DFT results

* β-Si3N4(0001) surface with 6.0 NH2/nm² and 6.0 NH/nm², reaction N-H* + [Cu(iPr-amd)]2 → N-Cu2(iPr-amd)* + HiPr-amd (first ligand exchange; iPr-amd = N,N'-diisopropylacetamidinato), A_cell = 1.50 nm²: rev-vdW-DF2//r²SCAN+rVV10 (remark: r2SCAN+rVV10 missed its lab check on barriers; crowded by its periodic images) activation barrier (from the adsorbed state) 0.92 eV, transition-state energy (relative to the separated reactants) -0.26 eV, reverse barrier (from the adsorbed products) 0.25 eV
* a single Ru adatom on two layers of pseudomorphic Ag on Pt(111): r²SCAN+rVV10 (remark: not checked against measurements; the slab's magnetism may be an artefact; the added element's arrangement is assumed) hopping diffusion barrier in the easiest direction 0.023 eV
* hydrogen-covered GaN(000-1), reaction InCH3(g) + H* → InH(CH3)* (insertion in a surface bond) at a surface N atom, 0.75 ML H coverage, 1.05 nm² surface cell: r²SCAN+rVV10 Bader charge of the reacting N atom at the transition state -1.56 e, Bader charge of the reacting H atom at the transition state -0.09 e, Bader charge of the reacting In atom at the transition state 0.98 e
* amorphous indium gallium zinc oxide with an atomic ratio of In:Ga:Zn = 3:1:2, In atom (bonded to 5 O; 3.68 Å from the defect) at an O vacancy (charge +2; the missing O was bonded to 2 In, 1 Ga and 1 Zn; nearest metals In at 2.0 Å, Ga at 2.1 Å, In at 2.6 Å, Zn at 2.8 Å and Zn at 3.2 Å): r²SCAN (remark: such values missed their lab check, which had only other elements; a learned potential made the glass; includes a lasting rearrangement of the glass) quadrupole coupling C_Q of ¹¹⁵In 197 MHz, field-gradient asymmetry η 0.79
* Sb_1 on clean TiC(100): RPBE (remark: the same calculation in r2SCAN+rVV10 missed its lab check on barriers) hopping diffusion barrier in the easiest direction 0.225 eV
* amorphous SiO2 surface carrying 4.1 × 10¹⁴ OH/cm², band of the C-C stretch of CH bonded to two C and Ru (mixed with the bend of CH bonded to two C and Ru; 3 modes per cell) at the reacting site before the step O-H* + O-Ru(EtCp)* → (O)2Ru* + EtCpH (earlier: Ru(EtCp)(dmpd) binds at O-H and loses dmpd as Hdmpd; dmpd = 2,4-dimethylpentadienyl), 1.5 nm² per periodic cell: r²SCAN+rVV10 (remark: such values missed their lab check in r2SCAN+rVV10; one small patch, and a learned potential made the glass) harmonic wavenumber of the band's lowest mode 1383 cm-1, harmonic wavenumber of the band's highest mode 1409 cm-1
* reaction Al(C2H5)2(EtCp)* → Al(C2H5)(EtCp)* + C2H5* on Al/Ir-terminated IrAl(110): harmonic transition-state theory on optB88-vdW//rev-vdW-DF2 (remark: the same calculation in rev-vdW-DF2 missed its lab check on barriers; an adsorbate's ring lies on the surface, and has nearly left its metal) log10 of the forward rate constant in s⁻¹ (200 °C) 7.8, log10 of the forward rate constant in s⁻¹ (300 °C) 8.8, log10 of the forward rate constant in s⁻¹ (400 °C) 9.5, log10 of the backward rate constant in s⁻¹ (300 °C, per site at unit coverages) 5.8
* monoclinic HfO2 (P21/c, #14), Mg–Mg complex (MgHf–MgHf), charge state -2: r²SCAN (remark: such values missed their lab check, which had only other elements) initial-state Hf 4f binding-energy shift from the perfect crystal (one atom 4.0 Å from the defect's centre) -0.50 eV, initial-state Hf 4f binding-energy shift from the perfect crystal (one atom 4.4 Å from the defect's centre) -0.42 eV
* amorphous InGaZnO4, O atom (bonded to 1 In, 1 Ga and 2 Zn; 2.78 Å from the defect) at an O vacancy with one H 2.7 Å away (charge -1; as H on metal; the missing O was bonded to 1 In and 3 Zn; the metals nearest to the vacant site are In at 1.4 Å, Zn at 2.2 Å, Zn at 2.4 Å, Zn at 3.0 Å and In at 3.2 Å): r²SCAN (remark: such values missed their lab check; a learned potential made the glass; metals trap two of the electrons, and in HSE06 such forms are almost never as stable as charge +1; includes a lasting rearrangement of the glass) quadrupole coupling C_Q of ¹⁷O 3.69 MHz, field-gradient asymmetry η 0.60
* magnesium oxide (MgO), H interstitial (H_i), total magnetization (μB): 1 for q = 0, 0 for q = -1: HISS (remark: one charge is never the lowest (negative U); this method missed its lab check) transition level above valence band (0/-1) 4.74 eV, transition level below conduction band (0/-1) 3.07 eV
* gas-phase reaction of InCl3 with (CH3)3CNH2 to form In((CH3)3CNH)Cl2 by proton transfer and HCl elimination: ωB97X-D3(BJ) In-Cl distance (reacting bond in the first reactant) 2.28 Å, In-Cl Mayer bond order (reacting bond in the first reactant) 1.06, Hirshfeld charge on the In in the first reactant 0.67 e, H-N distance (reacting bond in the second reactant) 1.02 Å, H-N Mayer bond order (reacting bond in the second reactant) 0.99
* elementary step Al(CH3)2Cl* → Al(CH3)2* + Cl* on the Cp-precovered (3.1 per nm²) Al-terminated RuAl(100) surface, slab cell with a surface area of 1.61 nm²: harmonic transition-state theory on rev-vdW-DF2 (remark: this method missed its lab check on clean surfaces' barriers; the barrier may be far too high, as the top wasn't joined to the reactant; no saddle, as the path falls straight to the products; may be too fast, as any rise to the separated fragments isn't counted) log10 of the forward rate constant in s⁻¹ (200 °C) 3.1, log10 of the forward rate constant in s⁻¹ (300 °C) 4.3, log10 of the forward rate constant in s⁻¹ (400 °C) 5.1
* gallium arsenide (GaAs) (F-43m, #216), interstitial O at the Ga core of the 90° Shockley partial, Burgers vector 1/6⟨112⟩, line along ⟨110⟩, glide plane (111), core structure: glide set, with the double-period reconstruction, one defect per 16.0 Å of line: r²SCAN (remark: not checked against measurements; includes the potential of a charged line, which depends on the cell) transition level above the bulk valence band (+2/0, at the core) 0.52 eV
* OsAl (Pm-3m), Ir migration by the vacancy mechanism, on Al's site, paired with a vacancy of Al: r²SCAN (remark: not checked against measurements; an upper bound; activation energies built on it missed their lab check) migration barrier (in all three dimensions) 4.85 eV, top of the highest hop in which the guest moves (above the lowest guest-vacancy pair) 2.56 eV
* zinc-blende SiGe, vacancy–B complex (VSi–BSi), an ordered alloy, charge 0, Cs symmetry, local vibrational mode: the 2nd highest of 3: r²SCAN (remark: the cell may be too small; may depend on the cell's size and k-points) isotope shift of the harmonic wavenumber (¹⁰B in place of ¹¹B at the defect's B) 25.0 cm-1
* Au-Al compound AuAl2 (Fm-3m, #225), substitutional Sb on the Al site (SbAl): r²SCAN (remark: not checked against measurements) solution energy (against bulk Sb and bulk Al) 1.32 eV